Computed values

CdHgSeS [R3m]
functional: r²SCAN+rVV10
mh (∥ ab): 0.45 m₀
hole effective mass along c: 2.2 m₀

Zr2CuSe4 [Fd-3m]
functional: DFT-r2SCAN
n(Cu 3d) per atom summed over filled states: 9.7
centroid of the occupied Cu 3d PDOS (EF = 0): -2.66 eV
n(Zr 4d) per atom summed over filled states: 2.8
n(Se 4p) per atom summed over filled states: 4.6
centroid of the occupied Se 4p PDOS (EF = 0): -4.07 eV

Rb2ZnN12 [Pca2_1]
functional: DFT-r2SCAN
VB1–VB2 splitting: 0.00 eV

Ca3GeTe4 [Pmn2_1]
functional: r²SCAN+rVV10
B0: 39 GPa